DFT results

uncovered W(110) compared with a SiOCH surrogate, methylated amorphous SiO2 carrying 2.8 Si-bound CH3 and 1.4 OH per nm², initial uptake of pentakis(dimethylamido)tantalum after the inhibitor (dimethylamino)trimethylsilane (100 Pa; a layer with a one-molecule gap in each cell wherever it stays, which leaves SiOCH with none), precursor at 10 Pa
functional: transition-state theory on r2SCAN+rVV10 (no better than guessing on published processes)
remark: this method missed its lab check on sticking probabilities; first steps on ideal surfaces, not a film's selectivity; one patch of a glass that a learned potential made; the limits are for a further step that takes 1 s or no time; the slab may have a lower form; this approach missed its lab check on selectivity; uptake on W(110) is rough
lower limit of log_10[R_uptake(W(110))/R_uptake(SiOCH)] at 150 °C: -9.4
lower limit of log_10[R_uptake(W(110))/R_uptake(SiOCH)] at 250 °C: -11.9
lower limit of log_10[R_uptake(W(110))/R_uptake(SiOCH)] at 350 °C: -13.4
log10(uptake rate on W(110) / uptake rate on SiOCH) at 150 °C, upper limit: -6.6
log10(uptake rate on W(110) / uptake rate on SiOCH) at 250 °C, upper limit: -7.3
log10(uptake rate on W(110) / uptake rate on SiOCH) at 350 °C, upper limit: -7.7